First-principles data

formula & space group & theory & remark & result \\
\hline
Ge3Si & Imm2 & PET-MAD-S 1.6 (machine-learned potential) & - & volume 22.1 Å³ per atom \\
V-Fe-Co compound V$_2$FeCo & P4/mmm, No. 123 & rMS-RPBEl & doubtful: it includes the strain energy of another functional's geometry & formation energy -0.15 eV per atom \\